Calculated properties

Task: estimate the HSE06 hybrid DFT result for A-type plutonium sesquioxide.
Answer: magnetic moment 2.0 μ_B/atom